Sc$_3$ZrSb$_4$ (Cmmm, #65) was studied in r2SCAN+rVV10, where its mean imaginary part of the interband dielectric function from 800 to 2500 nm equals 11.

Within r2SCAN shifted to the HSE06 gap, KBe$_2$F$_5$ (C2, #5) is found to have a zero-frequency electronic refractive index of 1.34, an optical dielectric constant of 1.80, a refractive index at 589 nm of 1.35, a birefringence in the long-wavelength limit of 0.002, a birefringence (λ = 589 nm) of 0.002 and a reciprocal dispersive power of 140.

CeAm4N5 (R-3m) was studied in r2SCAN, where its N(E$_F$) including spin-orbit coupling equals 1.14 per eV per atom.

Y$_5$In$_2$O (Pnma, #62) was studied in r2SCAN, where its Y 4d PDOS per atom integrated over occupied states equals 1.9, its E$_F$-referenced center of mass of the occupied Y 4d partial DOS equals -1.68 eV, its In 5s PDOS per atom integrated over occupied states equals 1.2, its E$_F$-referenced center of mass of the occupied In 5s partial DOS equals -5.68 eV, its In 5p PDOS per atom integrated over occupied states equals 2.6 and its E$_F$-referenced center of mass of the occupied In 5p partial DOS equals -1.60 eV.

Within r2SCAN, Ti4SnP2S (P-6m2) is found to have a P 3p PDOS per atom integrated over occupied states of 3.8, an E$_F$-referenced center of mass of the occupied P 3p partial DOS of -4.28 eV, a S 3p PDOS per atom integrated over occupied states of 4.7 and an E$_F$-referenced center of mass of the occupied S 3p partial DOS of -5.25 eV.

Within r2SCAN, ScIrGe (P4/nmm, #129) is found to have a spectral reflectance R(λ) at 450 nm of 49 %, a spectral reflectance R(λ) at 550 nm of 48 %, a spectral reflectance R(λ) at 633 nm of 38 % and a spectral reflectance R(λ) at 650 nm of 37 %.

Sc$_{12}$Ni$_5$In (Immm, #71) was studied in r2SCAN, where its real part of the relative permittivity at 633 nm equals -2.9 and its dielectric loss factor ε″ at 633 nm wavelength equals 18.

AuU(PO$_4$)$_2$ (C2/m, #12) was studied in r2SCAN+U, where its calculated direct band gap equals 1.51 eV and its calculated SOC-corrected band gap equals 1.05 eV.

Within r2SCAN, Hf4AlP (P4/mcc) is found to have an average QTAIM charge of Hf of 0.72 e, an average QTAIM charge of Al of -1.19 e and an average QTAIM charge of P of -1.68 e.

Mn$_2$GaO$_4$ (P4$_1$22, #91) was studied in r2SCAN+U, where its average volume of manganese atoms by Bader partitioning equals 9.9 Å³, its average volume of gallium atoms by Bader partitioning equals 7.1 Å³ and its average volume of oxygen atoms by Bader partitioning equals 12.5 Å³.

BaGeF (R$\bar{3}$m, #166) was studied in r2SCAN, where its CIELAB lightness L* equals 65, its a* equals 4, its CIELAB b* (+ yellow, − blue) equals -3 and its chroma (C*$_{ab}$) equals 5.

Within r2SCAN, CsSn$_4$O$_8$ (I4/m, #87) is found to have a maximum ρλ over the transport axes of 78.2 ×10⁻¹⁶ Ω m².

Within r2SCAN+rVV10, FeC$_3$O$_3$Se (P$\bar{1}$, #2) is found to have a net magnetic moment μ of 0.00 μB/atom.

Y$_3$IrGa$_5$ (P$\bar{6}$2m, #189) was studied in r2SCAN, where its average QTAIM charge of Y equals 1.62 e, its average QTAIM charge of Ir equals -1.74 e and its average QTAIM charge of Ga equals -0.62 e.

Within r2SCAN, FeNiPt$_6$ (P4/mmm, #123) is found to have a volume of 14.5 Å³/atom.

La$_2$Cr$_2$C$_2$N (C2/m, #12) was studied in r2SCAN, where its V$_{zz}$(La) equals -12.2 ×10²¹ V/m², its η of the EFG at La equals 0.71, its unsigned quadrupole coupling constant (QCC) of La equals 60.8 MHz, its highest La NQR frequency equals 12.3 MHz, its V$_{zz}$(Cr) equals -3.52 ×10²¹ V/m² and its η of the EFG at Cr equals 0.47.